Simulation summary

a collision-limit estimate on ωB97M(2)//PBE0-D3(BJ) predicts that the gas-phase reaction BH2Me → BH2 + Me (remark: not checked against measurements) has a log10 of the upper-bound first-order rate constant (s⁻¹) in the high-pressure limit at 200 °C of -31.6, a log10 of the upper-bound first-order rate constant (s⁻¹) in the high-pressure limit at 300 °C of -23.0 and a log10 of the upper-bound first-order rate constant (s⁻¹) in the high-pressure limit at 400 °C of -17.0.